First-principles data

crystal; case; theory; remark; Ge 3d5/2 binding energy (referenced to the vacuum level of the adsorbate-free surface, calibrated to one measured line) [eV]; ΔBE(Ge 3d5/2) vs. the substrate peak [eV]
chlorine-passivated Ge(100)-2×1 surface with a single Cl on every dimer atom; "surface Ge atom (bonded to Cl and 2 Ge, and to O of the adsorbate; 1.0 Å below the adsorbate-free surface's top heavy atom) beside reacted RuO4 (inserted into a surface bond), coverage 0.78 per nm²"; HSE06 ΔSCF on r2SCAN+rVV10 geometries; "its lab check passed, but had no case like this; a 3p hole stands in for the 3d one; other products may be lower"; 35.98; 0.61